{"formula": "monoclinic ZrO2", "case": "As at the O position (As_O), charge -1, on the O site with 3 Zr at 2.05 to 2.16 Å, atom: Zr with 6 O at 2.07 to 2.35 Å and 1 As at 2.47 Å, 2.5 Å from the defect", "xc": "HSE06 ΔSCF on r²SCAN geometries", "remark": "such values missed their lab check, which had only other elements", "Zr 3d XPS chemical shift relative to the defect-free host [eV]": -1.23}